Compound	Space group	System	Method	Remark	Result	expt.
Mg5Au3	I4/mcm	V(Mg)^0, at the Mg-rich extreme	r2SCAN	-	E_form 0.68 eV	-
rhodonite (manganese metasilicate)	-	-	r²SCAN+U	-	shear elastic modulus 45 GPa; tensile modulus 118 GPa	-
Ti3VC4	R-3m	Vac(C)^0, at the C-rich extreme	r2SCAN	-	E_form -0.03 eV	-
MgZn2S3	Cmc2_1	-	r2SCAN	-	density ρ 3.37 g/cc; energy above the convex hull of competing phases 17 meV atom⁻¹; cohesive energy of the solid 3.45 eV atom⁻¹	-
LiVMoO6	Cm	(10-1) surface	r2SCAN	-	surface energy per unit area 0.48 J m-2	-
β-cristobalite silica	Fd-3m	-	HSE06	-	ΔHf -2.92 eV atom⁻¹	formation enthalpy = -905.5 kJ/mol (high cristobalite, 298 K)
NaPd2Ag	I4/mmm	-	r2SCAN	-	magnetization M 0.00 μB/atom	-
ErAgAs2	P4/nmm	(102) surface	r2SCAN	on (102), nearest to As and Er	ΔE‡_diss(H2*, r²SCAN) 0.71 eV; r2SCAN activation energy for H2 dissociation from the gas phase 0.528 eV; EFS(H2 dissociation, adjacent fragments, r²SCAN) 0.41 eV; r2SCAN TS energy for H2 dissociation relative to the gas-phase molecule and clean surface 0.53 eV	-
Tm5In3	P6_3/mcm	-	r2SCAN	4f moments left out	magnetization M 0.00 μB/atom	-
TaBSe	R-3m	-	optB86b-vdW	-	interlayer sliding barrier 2.86 meV/Å^2; interlayer slip barrier (harder-to-shear interface if there are two) 2.86 meV/Å^2	-
β-K2SO4-type rubidium molybdate	-	start: r²SCAN	GW (G0W0 from r²SCAN)	-	calculated VBM–CBM gap 7.46 eV	-
zinc-blende AlP	F-43m	-	r2SCAN	-	density ρ 2.34 g/cc; energy above the convex hull of competing phases -589 meV atom⁻¹; cohesive energy of the solid 4.24 eV atom⁻¹	density = 2.38 g/cm³ (298 K), cohesive energy = 4.26 eV per atom (bulk 3D crystal)
1T-zirconium disulfide	-	-	r²SCAN's bands and phonons, by Fröhlich's formula	-	Fröhlich parameter max(αe, αh) with r²SCAN phonons 1.7	-
Sc2Mo2C3	C2/m	-	r2SCAN	-	mean atomic volume 13.0 Å³/atom	-
Ca8Sn15SiO40	Cm	-	HSE06	-	magnetization M 0.00 μB/atom	-
Ca2Bi2Se5	P-3m1	(0001) surface	r2SCAN	-	ionization potential (IP) 6.33 eV	-